Computed values

(CH3)3CNH2* dissociation to CH3C(CH2)(CH3)NH2* and H* on Ru(0001) with 1.9 preadsorbed methylcyclopentadienyl groups per nm², slab area 1.59 × 10⁻¹⁴ cm² per cell
functional: r2SCAN+rVV10//rev-vdW-DF2
remark: the same calculation in rev-vdW-DF2 missed its lab check on clean surfaces' barriers; any barrier to entering the layer is left out
energy of the transition state relative to the gas-phase reactant: -0.57 eV

reaction NiCp(NO)* → Ni(Cp)* + NO* on Ni/Si-terminated NiSi(111) precovered with 2.6 N(CH3)2 per nm², slab area 1.16 × 10⁻¹⁴ cm² per cell
functional: optB88-vdW//rev-vdW-DF2
remark: the same calculation in rev-vdW-DF2 missed its lab check on clean surfaces' barriers; the layer rearranges into a higher form than its reference, and a lower one may exist
energy of the transition state relative to the gas-phase reactant: -1.52 eV
energy of the transition state less that on the clean surface, both relative to the gas: 1.05 eV

the reaction O3* → O2* + O* on Ir(111) precovered with 9.7 O per nm², 1.03 nm² cell
functional: optB88-vdW//rev-vdW-DF2
remark: the same calculation in rev-vdW-DF2 missed its lab check on clean surfaces' barriers; the layer rearranges into a higher form than its reference, and a lower one may exist; the search may have missed a lower arrangement of the layer; the barrier may be too low, as DFT didn't follow the whole path; any barrier to entering the layer is left out
energy of the transition state relative to the gas-phase reactant: -1.61 eV

reaction H2* → 2 H* on Si-terminated IrSi(011) (axes b < a < c) precovered with 15.3 Si per nm², slab area 1.57 × 10⁻¹⁴ cm² per cell
functional: optB88-vdW//rev-vdW-DF2
remark: the same calculation in rev-vdW-DF2 missed its lab check on clean surfaces' barriers; the layer is metastable
energy of the transition state relative to the gas-phase reactant: 0.50 eV

*BH3 → *BH2 + *H on Rh(111) predosed with fluorine to 11.9 atoms nm⁻², slab area 1.01 × 10⁻¹⁴ cm² per cell
functional: optB88-vdW//rev-vdW-DF2
remark: the same calculation in rev-vdW-DF2 missed its lab check on clean surfaces' barriers; any barrier to entering the layer is left out
energy of the transition state relative to the gas-phase reactant: -0.52 eV

AlI3* → AlI2* + I* on Cl-precovered Al/Ni-terminated NiAl(110) (7.5 Cl/nm²), slab area 0.94 × 10⁻¹⁴ cm² per cell
functional: optB88-vdW//rev-vdW-DF2
remark: the same calculation in rev-vdW-DF2 missed its lab check on clean surfaces' barriers; the saddle has no imaginary mode on a rigid slab; any barrier to entering the layer is left out
energy of the transition state relative to the gas-phase reactant: -0.86 eV

AlCl3(ads) → AlCl2(ads) + Cl(ads) on RuAl(100) (Al termination, F precoverage 13.0 nm⁻²), slab area 1.07 × 10⁻¹⁴ cm² per cell
functional: RPBE//rev-vdW-DF2
remark: the barrier may be too high, as the path starts above the reactants' lowest state; the saddle has no imaginary mode on a rigid slab; the surface itself rearranges; the layer rearranges into a higher form than its reference, and a lower one may exist; any barrier to entering the layer is left out
energy of the transition state relative to the gas-phase reactant: 0.39 eV

the reaction HCOOH* → COOH* + H* on Mo(110) precovered with 2.7 N(CH3)2 per nm², 1.12 nm² cell
functional: r2SCAN+rVV10//rev-vdW-DF2
remark: the same calculation in rev-vdW-DF2 missed its lab check on clean surfaces' barriers; any barrier to entering the layer is left out
energy of the transition state relative to the gas-phase reactant: -1.52 eV